Calculated properties

| Crystal | Space group | Case | expt. | Functional | Remark | Result |
|---|---|---|---|---|---|---|
| TiN | - | neutral vacant Ti site (Va_Ti), N-rich case, periodic cell with 32 atoms | - | PET-OMAD-S (machine-learned potential) | - | formation energy -0.30 eV |
| SiO2 | No. 33 | (100) surface, slab thickness = 10.2 Å | SiO2 (amorphous): ionisation energy 9.4 eV | HSE06@PBE | - | ionization energy 8.24 eV |
| AlGa2In2As5 | No. 160 | - | - | SevenNet-0 (machine-learned potential) | - | formation energy -0.31 eV per atom |
| Ti3LiS6 | No. 164 | Zr substituting for Ti (Zr_Ti) (site 2 of 2), substituted fraction x = 1/9 | - | vdW-DF-C09 | doubtful: it includes the strain energy of another functional's geometry | substitution energy -0.43 eV |
| In2PAs | No. 1 | - | - | GFN1-xTB (tight binding) | - | volume 27.2 Å³ per atom |
| wurtzite ZnTe | No. 186 | (11-20) surface, slab thickness = 8.5 Å | ZnTe (F-43m): surface energy 0.56 J/m² ((110) face, fracture energy, fracture experiments) | MACE-MPA-0 (machine-learned potential) | - | surface energy 0.16 J/m² |
| MoGeSi | No. 107 | Ga substituting for Si (Ga_Si), substituted fraction x = 1/9 | - | r2SCAN meta-GGA | doubtful | density of states within about 0.4 eV of the Fermi level 0.180 states/eV per atom |
| SnHfS2Se2 | No. 10 | - | - | MACE-MPA-0+D3(BJ) (machine-learned potential) | - | bulk modulus 36 GPa |
| NiTiY2O6 | No. 14 | - | - | DFT (PBE) | - | formation energy -2.86 eV per atom |
| Al5GaN6 | P31m | neutral N interstitial, 36-atom cell | - | DFT (PBEsol) | - | calculated widest gap near the Fermi level 1.746 eV; calculated gap between filled and empty levels 0.160 eV |
| CuCo | No. 12 | (100) surface, slab thickness = 8.2 Å | - | MEAM (force field) | - | surface energy 1.41 J/m² |
| AgCsO | No. 139 | P substituting for O (P_O), substituted fraction x = 1/12 | - | MACE-MPA-0 (machine-learned potential) | - | substitution energy 2.41 eV |
| VTaBe2B2 | No. 187 | neutral vacant B site (Va_B), 24-atom host supercell | - | DFT (PBE) | - | density of states within about 0.4 eV of the Fermi level 0.321 states/eV per atom |
| WSSe | R3m | - | - | PET-OMAD-S+D3(BJ) (machine-learned potential) | - | volume 17.6 Å³ per atom |
| PbGe3STeSe2 | No. 6 | - | - | DFT-LDA | doubtful: it includes the strain energy of another functional's geometry | energy of mixing from PbGe3SSe3 and PbGe3STe3 in the Pm structure 2.003 meV/atom |
| Ge4S2SeTe | No. 6 | - | - | DFT (PBE) | doubtful: the gap is so narrow that the bands may be inverted | hole mass (harmonic mean over directions) 0.203 m_e |
| rutile MoO2 | No. 136 | neutral H interstitial (H_i), O-rich case, periodic cell with 24 atoms | - | DFT (PBE) | doubtful | formation energy 2.18 eV |
| Li8S3O | No. 221 | - | - | r2SCAN meta-GGA | - | static dielectric constant 10.6 |
| WSeTe | P63mc | sheet, 3 layers | - | HSE06 hybrid DFT | - | calculated band gap 0.60 eV |
| Al2GaInN4 | No. 82 | (100) surface, slab thickness = 4.6 Å | - | HSE06@PBE | - | calculated band gap 1.39 eV |
| Sn3HfSe3S5 | - | two-dimensional crystal | - | r2SCAN meta-GGA | - | electron affinity 5.75 eV |
| ZnNiSb | No. 216 | Ag substituting for Ni (Ag_Ni), substituted fraction x = 1/8 | - | DFT (PBEsol) | - | substitution energy 1.10 eV |
| Ti3Zr2N5 | No. 166 | - | - | r²SCAN+rVV10 | - | density of states within about 0.4 eV of the Fermi level 0.377 states/eV per atom |
| Cr2Nb2CN | No. 99 | - | - | PET-OMat-S (machine-learned potential) | without LO-TO splitting | highest zone-center phonon 602 cm⁻¹ |
| GeSi3C3Sn | No. 160 | (11-20) surface, slab thickness = 5.0 Å | - | MACE-MPA-0 (machine-learned potential) | - | surface energy 1.16 J/m² |
| β-ZrSi | Cmcm | neutral Zr vacancy, 24-atom cell | - | DFT (PBEsol) | - | mean outward shift of the defect site's first shell of neighbours -0.057 Å; largest shift of a host atom 0.092 Å |
| Nb2TiCN2 | No. 164 | - | - | DFT-LDA | - | density of states within about 0.2 eV of the Fermi level 0.431 states/eV per atom |
| guanajuatite (Bi2Se3) | - | (001) surface, slab thickness = 22.9 Å | - | MACE-MPA-0 (machine-learned potential) | - | surface energy 0.18 J/m² |
| Zn3CdSe2STe | No. 35 | - | - | PBE+D3(BJ) | - | volume 24.8 Å³ per atom |
| GeSb2Se2Te2 | No. 166 | neutral Ge-on-Se antisite (Ge_Se), vs. pure elements, 28 atoms/cell | - | DFT (PBEsol) | - | formation energy 0.86 eV |
| AlAs | - | (110) surface, slab thickness = 6.1 Å | AlAs (F-43m): electron affinity 3.5 eV (300 K) | DFT (PBEsol) | - | electron affinity 5.15 eV |
| SnGe3Si2N8 | No. 6 | neutral N self-interstitial (N_i), vs. pure elements, 28 atoms/cell | - | vdW-DF2 | doubtful: it includes the strain energy of another functional's geometry | formation energy 4.84 eV |